Computed values

According to r²SCAN, K4Pa3Si4O17 (C2/m, no. 12) has an enthalpy of formation of -3.2 eV/atom. According to r²SCAN, LaCoC2 (Amm2, no. 38) has an enthalpy of formation of -0.3 eV/atom. According to r²SCAN, Tl2UO2(PO4)2 (P-1) has an enthalpy of formation of -2.3 eV/atom. According to r²SCAN, La5YAg4 (P4/mmm, no. 123) has an enthalpy of formation of -0.2 eV/atom. According to r²SCAN, Y6C3Se2 (C2/m) has an enthalpy of formation of -1.1 eV/atom. According to r2SCAN+rVV10, Ba2Pt4BiSb3 (P-4m2, no. 115) has an enthalpy of formation of -0.8 eV/atom. According to r2SCAN+rVV10, C18H12ClN5 (P-1, no. 2) has an enthalpy of formation of 0.1 eV/atom. According to r²SCAN, ScHfP2 (R-3m, no. 166) has an enthalpy of formation of -1.6 eV/atom. At the r²SCAN level, Sr7In3N2 (Cmmm, no. 65) shows an enthalpy of formation of -0.6 eV/atom. At the r²SCAN level, Sr2AuSn (P4/mmm, no. 123) shows an enthalpy of formation of -0.7 eV/atom. At the r²SCAN level, Sc4C2Sb (Cmcm, no. 63) shows an enthalpy of formation of -0.8 eV/atom. According to r²SCAN, Ta5Si3B (P63/mcm) has an enthalpy of formation of -0.7 eV/atom. According to r2SCAN+rVV10, C24H24MnN6O4 (P-1, no. 2) has an enthalpy of formation of -0.2 eV/atom. According to r²SCAN, V6Fe5Co (Immm, no. 71) has an enthalpy of formation of -0.1 eV/atom. At the r²SCAN level, Mn2Pd6Sb (C2/m, no. 12) shows an enthalpy of formation of -0.4 eV/atom. At the r²SCAN level, Ca4Au3Zn (Pmm2, no. 25) shows an enthalpy of formation of -0.7 eV/atom. According to r2SCAN+rVV10, ZrSeS (Pmn2_1, no. 31) has an enthalpy of formation of -1.7 eV/atom. At the r2SCAN+U+rVV10 level, KCdCrCl6 (P-31c) shows an enthalpy of formation of -1.6 eV/atom. At the r²SCAN level, Ce2MgGe2 (P4/mbm, no. 127) shows an enthalpy of formation of -0.8 eV/atom. At the r²SCAN level, MgNiPdZn (I-4m2, no. 119) shows an enthalpy of formation of -0.4 eV/atom. At the r2SCAN+rVV10 level, Y3Te4 (C2/m) shows an enthalpy of formation of -1.7 eV/atom. At the r²SCAN level, RhIr2B2 (P2_1/m, no. 11) shows an enthalpy of formation of -0.2 eV/atom. According to r2SCAN+U, Y3Fe4GaO12 (I-42d, no. 122) has an enthalpy of formation of -2.7 eV/atom. According to r2SCAN+rVV10, Tl2Zn2CrSe4 (C2/m, no. 12) has an enthalpy of formation of -0.6 eV/atom. According to r2SCAN+rVV10, Rb2NaTlBr6 (P2_1/c, no. 14) has an enthalpy of formation of -1.4 eV/atom. At the r2SCAN+rVV10 level, AgPuTeSe (C2/m, no. 12) shows an enthalpy of formation of -1.1 eV/atom. According to r²SCAN, Mn2FeRuN4 (P1, no. 1) has an enthalpy of formation of -0.2 eV/atom. According to r2SCAN+rVV10, CsLuP2Se7 (C2, no. 5) has an enthalpy of formation of -0.8 eV/atom. According to r2SCAN+rVV10, Rb6CaBr8 (R-3) has an enthalpy of formation of -2.0 eV/atom. According to r²SCAN, SrAg2InF8 (P-1, no. 2) has an enthalpy of formation of -2.5 eV/atom. According to r2SCAN+rVV10, Rh2Bi5 (C2/c, no. 15) has an enthalpy of formation of -0.1 eV/atom. At the r2SCAN+rVV10 level, Ba3CrU2S9 (P-3m1) shows an enthalpy of formation of -1.9 eV/atom.